RPBE predicts that Cl at the (3 4̄ 0)/(2 1̄1 10) Σ75 asymmetric GB (52.2°) of fcc Rh (lowest-energy solute arrangement identified, 3.69 per nm²) (remark: not checked against measurements; the solute changed the boundary's structure) has a per-solute average segregation energy vs. the ground-state site in bulk Rh, negative if bound of -2.38 eV.